Simulation summary

Ag2KPCl6 (space group No. 146) | DFT-r2SCAN (remark: doubtful: it relaxed to a cell whose proportions differ from the given one's by over 8%) | orientationally averaged effective hole mass (harmonic average) 2.515 mₑ
Ag5ZrMg4 (space group No. 123) | SevenNet-0 (machine-learned potential) (remark: without LO-TO splitting) | top zone-centre optical mode 201 cm-1
InNi2PdSb (space group No. 156), (0001) biaxial strain, ε∥ = +3%, ε⊥ = 0 | DFT-HSE06 | calculated bandgap energy 0.00 eV
TaRbBr6 (space group No. 166) | DFT-PBEsol (remark: doubtful: two programs disagree under PBEsol) | orientationally averaged effective hole mass (harmonic average) 1.321 mₑ